Simulation summary

We ran DFT-HSE06 on K<sub>2</sub>AtBr<sub>5</sub> (P-1) and found that its calculated direct band gap is 2.48 eV, its calculated SOC-corrected band gap is 1.94 eV and its calculated smallest direct gap including spin–orbit coupling (SOC) is 1.99 eV.

When Ce3NS3 (Pnma) is calculated with DFT-HSE06, the calculated direct band gap is 1.32 eV.

We ran DFT-r2SCAN on Li<sub>4</sub>B<sub>9</sub>S<sub>9</sub> (P-1) and found that its calculated direct band gap is 3.03 eV.

We ran r2SCAN+U on RbMnP3O9 (R3) and found that its calculated direct band gap is 4.36 eV.

We ran DFT-HSE06 on Ga<sub>3</sub>PdNa<sub>3</sub>O<sub>8</sub> (R-3m) and found that its calculated direct band gap is 3.99 eV and its calculated SOC-corrected band gap is 3.51 eV.

When IrBiS (Pca2<sub>1</sub>) is calculated with DFT-r2SCAN, the calculated direct band gap is 1.21 eV and the calculated SOC-corrected band gap is 0.77 eV.

When Pb2Cu2Br7 (C2/m) is calculated with r2SCAN+rVV10, the calculated direct band gap is 0.37 eV and the calculated SOC-corrected band gap is 0.27 eV.

We ran DFT-HSE06 on NpCsSeS (P-3m1) and found that its calculated direct band gap is 1.43 eV.

We ran r2SCAN+rVV10 on PSe<sub>2</sub> (C2/m) and found that its calculated direct band gap is 0.74 eV.

When CeLiCsCl<sub>6</sub> (P-31c) is calculated with DFT-HSE06, the calculated direct band gap is 3.29 eV and the calculated SOC-corrected band gap is 3.21 eV.

When VTlCs<sub>2</sub>OF<sub>5</sub> (I4mm) is calculated with DFT-HSE06, the calculated direct band gap is 4.18 eV and the calculated SOC-corrected band gap is 4.16 eV.

When CaGeBr (R-3m) is calculated with r2SCAN+rVV10, the calculated direct band gap is 0.52 eV.

When Nb<sub>2</sub>O<sub>2</sub>F<sub>3</sub> (C2/c) is calculated with DFT-HSE06, the calculated direct band gap is 1.42 eV.

We ran r2SCAN+rVV10 on C<sub>16</sub>H<sub>13</sub>ClFN<sub>3</sub>O<sub>2</sub>S (P-1) and found that its calculated direct band gap is 1.96 eV.

We ran DFT-HSE06 on Hg<sub>4</sub>SiS<sub>6</sub> (Cc) and found that its calculated direct band gap is 1.30 eV, its calculated SOC-corrected band gap is 1.27 eV and its calculated smallest direct gap including spin–orbit coupling (SOC) is 1.29 eV.

When LiSAF (P2<sub>1</sub>/c) is calculated with DFT-HSE06, the calculated direct band gap is 9.74 eV and the calculated SOC-corrected band gap is 9.75 eV. Measurements on LiSrAlF6 (P-31c) find an optical gap of 10.4 eV (optical absorption edge).

We ran DFT-HSE06 on InNa<sub>3</sub>Cl<sub>6</sub> (P-31c) and found that its calculated direct band gap is 5.40 eV and its calculated SOC-corrected band gap is 5.39 eV.

When NaCo2(SO3)2(OH)·H2O (P-1) is calculated with DFT-HSE06, the calculated direct band gap is 4.65 eV.

We ran DFT-HSE06 on C10H8N12O2Zn2 (C2/c) and found that its calculated direct band gap is 3.70 eV and its calculated SOC-corrected band gap is 3.70 eV.

When UIn<sub>2</sub>PbBr<sub>8</sub> (P-1) is calculated with DFT-HSE06, the calculated direct band gap is 2.13 eV.

We ran DFT-HSE06 on Cd<sub>2</sub>Ba<sub>2</sub>O<sub>2</sub>TeS (P3m1) and found that its calculated direct band gap is 1.53 eV, its calculated SOC-corrected band gap is 1.23 eV and its calculated smallest direct gap including spin–orbit coupling (SOC) is 1.23 eV.

When CoCs<sub>2</sub>SiO<sub>4</sub> (Cmc2<sub>1</sub>) is calculated with DFT-HSE06, the calculated direct band gap is 4.42 eV.

When BaCeC<sub>2</sub>O<sub>6</sub>F (R-3m) is calculated with DFT-HSE06, the calculated direct band gap is 4.65 eV.

We ran DFT-HSE06 on C<sub>18</sub>H<sub>22</sub>N<sub>4</sub>O<sub>6</sub> (P-1) and found that its calculated direct band gap is 4.56 eV and its calculated SOC-corrected band gap is 4.48 eV.